First-principles data

Task: estimate the PET-OMat-S (machine-learned potential) result for Be4FeSn [F-43m, No. 216].
Answer: lowest Γ-point phonon frequency excluding acoustic modes (imaginary reported as negative) 190.7 cm-1